Crystal	Space group	Case	Theory	Result
MnRhGa	P63/mmc	-	r2SCAN meta-GGA	density 8.88 g/cm³; energy above competing phases 3 meV/atom; cohesive energy 4.38 eV/atom; states at Fermi level 0.39 per eV per atom
HgTaOF4	C2	-	r2SCAN+rVV10	volume 14.3 Å³ per atom
Lu2TaO5(OH)	Pc	-	HSE06 hybrid DFT	calculated least direct gap 5.99 eV; density 9.03 g/cm³
GdTh2B6C3	P6/mmm	-	r2SCAN meta-GGA	magnetic moment 0.59 μB per atom
LiCuS	Pnma	-	r2SCAN meta-GGA	electronic permittivity by r2SCAN 5.97
cubic TiSnO3	Pm-3m	-	DFT (PBE)	formation energy -2.18 eV per atom
NaGe2VO6	C2/c	-	r2SCAN+U	largest atomic moment 1.52 μB; magnetisation 0.00 T; lead of parallel spins over the best other order -3 meV per magnetic atom
orthorhombic cesium tin tribromide	-	start: r²SCAN	GW (G0W0 from r2SCAN)	calculated band gap 1.85 eV
W2Be3Si	P63/mmc	-	r2SCAN meta-GGA	calculated band gap 0.00 eV
CrVSiN4	Imma	-	r2SCAN meta-GGA	magnetic moment 0.00 μB per atom
MnSb4Se7	C2/m	-	r2SCAN+rVV10	formation energy -0.38 eV per atom
Si3O4F4	I4/mcm	-	r2SCAN meta-GGA	formation energy -3.17 eV per atom
LiFe6PtN2	Immm	-	r2SCAN meta-GGA	density 8.44 g/cm³; energy above competing phases 52 meV/atom; cohesive energy 4.67 eV/atom; states at Fermi level 0.28 per eV per atom
Ba2SeCl2	P-3m1	-	HSE06 hybrid DFT	calculated band gap 4.26 eV
CeNiCl6	R-3	-	r2SCAN+U	shear modulus 16.3 GPa; Young's modulus 39 GPa
Be11Si2B6	C222	-	DFT (PBE)	shear modulus 170 GPa; Young's modulus 375 GPa